{"compound": "Al2SeS", "space_group": "P21/m", "system": "on the lattice of Ga2SeS", "method": "DFT-r2SCAN", "remark": "doubtful", "me* [m_0]": 0.43}